Simulation summary

MS1 gives cubic tungsten dinitride (Fd3̄m) (+2.4% equibiaxial strain in (001)) an energy relative to the unstrained cell of 9.274 meV/atom and a mean in-plane stress, positive in tension of 2.495 GPa.